Relaxed structures from a DFT study of interstitial O near the interface of amorphous HfO2 on amorphous In3GaZn2O8

They can include metastable forms and reference structures, such as a clean host or a free molecule. Learned potentials proposed many of the starting structures, and made any amorphous part.

A periodic cell (Ga20Hf80In60O321Zn40), relaxed in HSE06:
521
Lattice="11 11 0 -11 11 0 0 0 26.6804" pbc="T T T"
O 4.369 5.83 0.349
In 1.723 9.268 0.277
O 4.349 16.774 0.318
In 1.727 20.237 0.274
O -5.94 11.021 0.528
O 5.05 11.057 0.548
O -7.51 8.284 0.715
O 3.483 8.317 0.733
Ga 0.831 4.083 0.765
Ga 0.825 15.089 0.757
O -0.485 5.409 0.929
O -0.495 16.402 0.932
In -1.357 1.832 0.961
In -1.37 12.84 0.954
O 0.409 7.804 1.123
Zn -5.934 12.87 1.115
Zn 5.072 12.913 1.129
O 0.424 18.779 1.122
O -3.96 5.309 1.42
Zn -4.097 7.395 1.415
Zn 6.909 7.413 1.433
O -3.96 16.329 1.43
O -3.571 9.683 1.47
O 7.435 9.693 1.476
O -2.145 7.365 1.561
O -2.136 18.372 1.582
In -1.392 9.412 1.791
In -1.387 20.41 1.8
O 0.61 2.595 1.924
O 0.694 10.233 1.901
In -9.099 11.94 1.936
In 1.897 11.963 1.95
O 0.597 13.605 1.918
O 0.697 21.212 1.903
O 1.948 5.083 1.963
In -6.146 9.52 1.964
In 4.851 9.542 1.969
O 1.945 16.073 1.968
In 3.661 6.554 2.125
In 3.664 17.528 2.096
Zn -3.785 11.417 2.319
Zn 7.218 11.426 2.321
In -2.099 5.278 2.355
Ga 0.73 6.471 2.402
O -7.441 13.151 2.44
O 3.562 13.167 2.447
Zn -5.078 15.133 2.391
In -2.103 16.282 2.362
Ga 0.739 17.462 2.415
O -1.767 11.425 2.479
O 9.239 11.424 2.491
O -4.555 13.288 2.514
O 6.457 13.301 2.523
Zn 5.958 15.15 2.466
O -1.819 3.218 2.77
O -5.617 7.627 2.752
O 5.383 7.649 2.767
O -1.832 14.22 2.773
O -7.889 10.407 2.922
O 3.105 10.425 2.93
Zn 3.029 3.828 3.263
O 2.109 7.376 3.272
Zn 3.023 14.834 3.277
O 2.127 18.367 3.268
O 4.612 5.045 3.428
O 4.607 16.048 3.443
O -5.24 10.707 3.554
O 5.761 10.722 3.559
O -0.514 5.997 3.658
In 1.514 9.268 3.692
O -0.503 16.979 3.667
In 1.524 20.255 3.696
O -0.762 9.113 3.881
Zn -6.799 11.846 3.853
Zn 4.2 11.857 3.861
O -0.75 20.101 3.89
In 0.009 3.338 4.005
Zn 7.784 13.449 3.981
Zn -3.242 13.458 3.971
In -0.001 14.36 4.006
O -3.116 5.627 4.235
O 0.655 1.27 4.315
O 0.654 12.286 4.308
O -3.102 16.636 4.25
In -1.074 11.133 4.52
In 9.928 11.116 4.532
O 1.849 3.998 4.746
In -5.251 6.587 4.664
In 5.762 6.58 4.66
In -1.783 7.4 4.664
In -1.777 18.395 4.673
O 1.844 15 4.759
O -3.74 8.101 4.866
O 7.266 8.104 4.869
O -3.01 11.685 4.937
O 7.996 11.68 4.944
In -4.384 9.94 5.325
In 6.61 9.937 5.326
O -7.546 12.306 5.513
O 3.45 12.316 5.52
O -1.209 3.665 5.629
O -1.205 14.672 5.642
O 3.814 6.904 5.661
O -9.173 9.299 5.744
O 1.822 9.303 5.739
O -3.941 14.1 5.686
O 7.056 14.095 5.686
O 3.813 17.903 5.674
Ga -2.921 4.656 5.849
Ga -2.915 15.657 5.859
In 2.592 5.257 6.216
In 2.589 16.258 6.227
O -4.693 5.516 6.348
O -6.276 9.699 6.324
O 4.716 9.704 6.318
In -9.486 12.083 6.258
In 1.508 12.101 6.258
O -4.69 16.518 6.352
O -1.12 7.909 6.546
Ga -7.669 8.464 6.514
Ga 3.327 8.464 6.502
O -0.375 11.017 6.524
O 10.629 11 6.532
O -1.113 18.899 6.557
Ga -6.756 11.394 6.918
Ga 4.236 11.395 6.923
In -3.389 12.425 6.949
Zn -5.5 14.592 6.872
Zn 5.496 14.589 6.875
Zn 0.293 9.156 6.971
In 7.604 12.418 6.952
Zn 0.301 20.142 6.982
O -3.575 10.36 7.201
O 7.42 10.354 7.204
O -2.192 5.289 7.444
O -5.446 12.565 7.395
O 5.549 12.564 7.4
O 3.827 4.256 7.487
O 1.006 5.487 7.473
O 3.826 15.257 7.496
O -2.195 16.289 7.461
O 1.004 16.491 7.486
In -0.436 3.945 7.653
In -0.438 14.95 7.668
O 0.834 2.221 7.91
Ga -1.867 7.022 7.93
O -8.279 11.258 7.912
O 2.714 11.265 7.918
O 0.834 13.228 7.921
Ga -1.863 18.021 7.946
O -1.934 2.288 8.062
O -1.935 13.297 8.067
Zn -4.657 6.041 8.169
O 2.796 8.093 8.229
Zn -4.646 17.043 8.174
O 2.798 19.088 8.24
In 10.282 11.549 8.565
In -0.718 11.562 8.565
O -3.477 7.535 8.727
O 7.526 7.537 8.739
O -4.674 15.071 8.805
O 6.323 15.068 8.805
O 0.456 9.751 8.854
O 0.462 20.737 8.866
Zn 1.464 6.7 8.964
Zn 1.46 17.695 8.982
In -3.98 9.636 9.079
In 7.019 9.64 9.085
O -0.604 6.998 9.275
Zn -8.88 12.903 9.346
O -0.605 17.996 9.295
Zn -5.58 12.305 9.411
Zn 5.416 12.305 9.416
Zn 2.117 12.904 9.36
In 4.299 4.447 9.536
In -8.397 9.755 9.525
In 2.597 9.757 9.525
In 4.294 15.445 9.545
O -5.981 10.373 9.566
O 5.012 10.375 9.568
In -2.991 3.335 9.738
O -1.982 10.026 9.726
O 9.022 10.016 9.733
O 7.284 12.233 9.723
O -3.716 12.251 9.728
O -0.981 4.208 9.774
O -5.748 6.402 9.827
O 5.259 6.401 9.834
In -2.992 14.344 9.753
O -0.981 15.214 9.793
O -7.024 13.435 9.873
O 3.974 13.434 9.884
O 2.651 5.632 10.229
Ga -0.519 8.781 10.24
O 2.646 16.627 10.244
Ga -0.514 19.775 10.258
O -0.588 1.166 10.514
O -0.595 12.181 10.517
O 1.315 8.021 10.681
O -8.696 11.42 10.726
O 2.303 11.419 10.744
O 1.315 19.006 10.709
Ga -1.221 5.877 10.754
Ga -1.22 16.878 10.783
In -4.014 7.027 10.981
In 6.988 7.031 10.993
In 3.764 7.151 11.138
In 3.756 18.152 11.138
O 1.636 2.929 11.166
O -3.007 5.24 11.156
O -4.356 9.049 11.156
O 6.638 9.052 11.158
In -2.494 11.562 11.25
O 1.634 13.938 11.18
O -3.011 16.241 11.172
O -1.858 7.633 11.307
In 8.511 11.554 11.251
O -1.858 18.634 11.328
O -7.431 9.124 11.519
O 3.568 9.122 11.518
Ga -5.84 10.102 11.533
Ga 5.155 10.105 11.533
In -0.401 2.998 11.562
In -0.404 14.007 11.583
O -2.495 2.679 11.754
Zn -10.252 11.347 11.835
Zn 0.736 11.363 11.836
O -2.498 13.684 11.776
In -7.441 12.887 11.903
In 3.552 12.897 11.917
In 2.029 4.748 12.077
O -0.137 5.202 12.133
O -0.225 9.666 12.056
O -6.957 15.038 12.096
O 4.036 15.044 12.102
In 2.019 15.754 12.103
O -0.218 20.655 12.077
O -5.577 11.86 12.212
O 5.415 11.859 12.222
O -0.142 16.207 12.168
O -5.604 6.728 12.543
O 5.397 6.729 12.555
In 1.3 8.305 12.748
In 1.295 19.283 12.78
Zn -2.974 4.175 12.892
Zn -2.976 15.182 12.916
O -2.936 10.683 13.033
O 8.052 10.68 13.033
O -0.2 1.477 13.144
O 2.586 6.568 13.117
In -1.897 8.772 13.062
In -1.9 19.771 13.083
O -0.173 12.498 13.155
O 2.594 17.564 13.152
Ga 4.959 5.072 13.272
Ga 4.957 16.077 13.27
O -8.393 11.954 13.522
O 2.63 12.013 13.572
O -5.801 9.835 13.656
O 5.203 9.837 13.675
O -0.321 7.462 13.815
O -4.626 15.081 13.824
O 6.383 15.092 13.804
O 1.224 3.889 13.907
O 1.224 14.915 13.947
O -0.324 18.461 13.855
Zn -5.145 8.029 13.979
Zn 5.851 8.026 14.005
O -3.283 7.739 14.103
O 7.713 7.735 14.118
Hf -4.64 11.399 14.206
Hf 6.354 11.4 14.21
Hf -0.054 5.542 14.304
Zn -7.635 10.326 14.309
Zn 3.371 10.364 14.319
O -1.802 4.524 14.399
O -1.823 15.577 14.424
Hf -0.047 16.552 14.37
Hf 1.188 1.991 14.633
O 2.242 8.776 14.565
O 2.224 19.732 14.626
Zn -1.215 11.73 14.697
Zn 9.79 11.706 14.71
Hf 1.19 13.017 14.686
O 4.292 5.291 14.997
O 4.31 16.287 15.007
O -5.774 12.903 15.097
O 5.223 12.923 15.106
Hf 3.091 7 15.293
Hf 3.119 17.983 15.343
O -10.512 10.915 15.374
O 0.49 10.953 15.385
O -2.931 11.492 15.393
O 8.069 11.472 15.391
Zn -2.73 6.732 15.582
Zn -2.729 17.711 15.591
O -0.513 2.423 15.681
O 1.445 5.889 15.717
O -6.114 7.955 15.68
O 4.857 7.967 15.699
O -0.553 13.447 15.666
Hf -5.212 14.892 15.791
Hf 5.825 14.907 15.778
O 1.471 16.895 15.813
O -1.011 5.95 16.196
O -5.126 10.73 16.167
O 5.862 10.758 16.192
O -8.509 13.249 16.165
O 2.464 13.37 16.236
O -7.867 10.636 16.272
O 3.124 10.707 16.292
O -1.005 16.943 16.252
Hf -1.72 3.84 16.43
O -4.055 5.461 16.4
O -3.535 13.833 16.419
O 7.495 13.826 16.395
Hf -1.747 14.859 16.449
O -4.087 16.459 16.401
Hf -9.637 9.721 16.683
Hf 1.371 9.749 16.69
Hf -6.663 12.144 16.828
Hf 4.338 12.217 16.843
O 2.32 7.838 17.109
O -3.357 7.937 17.092
O 7.623 7.946 17.079
Hf -5.191 8.92 17.203
Hf 5.794 8.934 17.212
O 2.457 18.816 17.245
Hf -3.219 11.946 17.324
Hf 7.788 11.932 17.318
O -6.429 14.371 17.323
O 4.663 14.4 17.343
O -0.271 8.31 17.374
O -0.223 19.287 17.391
Hf 0.586 6.456 17.52
O 0.22 4.165 17.592
O 0.14 15.127 17.607
Hf 0.637 17.416 17.637
O -1.536 10.718 17.689
O 9.46 10.702 17.678
Hf 2.073 3.278 17.795
Hf 2.02 14.329 17.91
O -1.733 2.118 18.216
O -2.293 4.7 18.194
O 2.509 5.388 18.229
O -1.743 13.114 18.236
O -2.359 15.681 18.227
O -5.073 12.283 18.305
O 5.945 12.282 18.323
Hf -3.877 6.024 18.36
Hf -1.979 8.846 18.378
Hf -3.925 17.019 18.361
Hf -1.97 19.819 18.362
O -5.679 7.394 18.454
O 5.317 7.409 18.483
O -6.492 9.905 18.52
O -3.786 10.043 18.53
O 7.218 10.04 18.536
O -9.727 10.675 18.471
O 1.293 10.683 18.49
O 4.503 9.907 18.566
O -7.653 12.789 18.62
O 3.37 12.902 18.681
O 2.185 16.194 18.713
O 0.896 2.164 19.092
O 0.909 13.156 19.135
Hf -0.508 0.599 19.216
Hf -0.505 11.593 19.234
O -5.023 15.764 19.293
O 6.018 15.804 19.323
Hf -0.875 3.71 19.424
O 2.661 4.504 19.386
Hf -7.356 8.172 19.416
Hf -5.838 13.989 19.441
Hf 5.245 14.009 19.444
Hf -0.95 14.706 19.445
O -0.166 5.888 19.476
O -2.59 7.187 19.507
O -0.308 16.898 19.515
O -2.658 18.197 19.508
Hf 3.733 8.189 19.558
O 1.631 7.76 19.834
O 1.53 18.747 19.763
O -0.955 9.507 20.014
Hf -5.104 10.743 20.028
Hf 5.92 10.75 20.04
O -0.984 20.501 20.009
Hf -8.52 11.704 20.098
Hf 2.506 11.712 20.106
O -4.202 13.384 20.461
O 6.832 13.43 20.504
Hf 1.541 16.808 20.636
O -1.163 1.982 20.685
O -2.271 4.53 20.688
Hf 1.589 5.819 20.71
O -6.513 12.064 20.725
O 4.522 12.066 20.737
O -1.166 12.963 20.701
O 3.645 17.578 20.663
O 3.696 6.564 20.757
O -8.284 9.749 20.752
O 2.75 9.784 20.821
O -2.294 15.511 20.759
O -5.934 9.058 20.902
O 5.093 9.06 20.963
O -10.374 11.22 21.004
O 0.645 11.221 21.012
O 0.487 15.017 21.04
O 0.427 4.051 21.117
Hf -1.645 6.345 21.149
O 4.315 14.712 21.147
Hf 0.739 9.112 21.216
Hf -1.692 17.36 21.154
Hf 0.713 20.099 21.192
O -6.54 14.688 21.274
O -3.68 10.631 21.384
O 7.332 10.667 21.399
O -8.707 12.985 21.715
O 2.31 12.96 21.73
O 0.142 7.012 21.901
Hf -3.583 14.46 21.941
O 0.122 18.005 21.882
Hf -3.478 3.499 21.966
Hf 0.302 2.184 22.092
O -2.909 7.609 22.096
Hf 0.323 13.176 22.076
O -2.955 18.639 22.097
Hf 4.414 16.512 22.23
Hf 4.435 5.497 22.34
O -4.564 5.216 22.38
O -4.547 16.241 22.416
O 2.271 16.651 22.534
O 2.264 5.647 22.592
Hf -7.091 9.152 22.601
Hf 3.91 9.193 22.669
Hf -2.767 9.528 22.658
Hf 8.235 9.543 22.665
Hf -6.858 13.152 22.686
Hf 4.169 13.183 22.661
O -0.75 9.418 22.806
O 1.975 19.574 22.825
O -0.754 20.417 22.807
O 1.982 8.595 22.864
O -2.112 5.366 23.063
O -6.789 11.044 23.125
O -2.079 16.45 23.099
O 4.222 11.089 23.155
O 6.219 13.381 23.245
O -2.139 13.663 23.24
O -2.074 2.631 23.26
O -6.181 7.386 23.265
O 4.81 7.421 23.325
O -4.815 13.353 23.265
O 4.057 15.072 23.634
O 0.608 0.696 23.729
O 4.024 4.049 23.711
O 0.61 11.7 23.728
O 0.44 3.265 23.846
Hf -3.71 6.591 23.793
O 0.412 14.265 23.819
Hf -3.694 17.614 23.817
Hf 1.357 17.877 23.822
Hf 1.36 6.902 23.864
O -2.367 10.932 24.231
O -3.694 8.654 24.254
O 7.326 8.668 24.278
O 8.641 10.932 24.251
Hf -1.287 15.238 24.539
Hf -1.267 4.234 24.556
O -7.792 12.81 24.586
O 3.22 12.878 24.583
Hf -0.477 10.272 24.693
Hf -3.449 12.712 24.657
Hf 7.556 12.717 24.66
Hf -0.466 21.265 24.698
O -7.238 9.202 24.844
O -0.049 5.929 24.928
O 3.763 9.257 24.881
O -4.855 11.206 24.94
O -0.046 16.923 24.93
O -5.218 5.818 24.996
O 5.769 5.829 25.001
O 6.156 11.217 24.952
O 2.827 17.316 25.035
O 2.823 6.346 25.081
O 0.605 19.519 25.246
Hf 1.179 1.917 25.269
O 0.6 8.531 25.256
Hf -6.864 11.112 25.275
Hf 4.146 11.177 25.298
Hf 1.168 12.925 25.267
O -2.956 3.523 25.464
O -2.559 6.251 25.468
O -2.961 14.515 25.474
O -2.573 17.247 25.511
Hf -6.49 7.395 25.584
Hf 4.515 7.433 25.606
Hf 3.846 15.339 25.601
Hf 3.852 4.379 25.667
Hf -3.696 9.911 26.077
Hf 7.325 9.923 26.084
O -0.135 0.59 26.203
O -0.405 3.143 26.224
O -1.695 9.169 26.215
O -0.147 11.591 26.197
O -0.41 14.141 26.21
O -1.679 20.169 26.23
O 2.171 3.521 26.302
Zn -4.244 4.682 26.303
O 2.154 14.538 26.283
Zn -4.212 15.719 26.3
Hf -0.97 7.13 26.374
O 5.269 14.191 26.398
Hf -0.955 18.121 26.376
O -4.939 8.313 26.547
O -8.607 11.281 26.524
O 2.382 11.329 26.519
O -5.735 14.243 26.48
O 6.068 8.334 26.561
O -3.035 11.975 26.612
O 7.973 11.985 26.622
